Simulation summary

Calculations on tricarbonyl(2,3-dimethylbutadiene)ruthenium adsorbed on a full inhibitor layer of acetic acid (bound by AcOH + OH* → C2H3O2* + H2O; 3.4 per nm²), less one molecule per cell, on amorphous SiO2 with 4.1 OH per nm² (1.45 nm² cell) with transition-state theory on ωB97M-V//r²SCAN+rVV10 (remark: not checked against measurements; one patch of a glass that a learned potential made; the slab has a lower form; with estimated vibrations) yield a kB T² d ln k_des/dT for molecular desorption at 250 °C of 0.66 eV, a log10 of the rate coefficient for molecular desorption in s⁻¹ at 150 °C of 10.5, a log10 of the rate coefficient for molecular desorption in s⁻¹ at 250 °C of 12.0 and a log10 of the rate coefficient for molecular desorption in s⁻¹ at 350 °C of 13.1.